First-principles data

crystal & space group & functional & permittivity at 633 nm (ε1) & permittivity at 633 nm (ε2) \\
\hline
orthorhombic ZnTe$_5$ & Cmmm & r²SCAN+rVV10 & -21 & 17 \\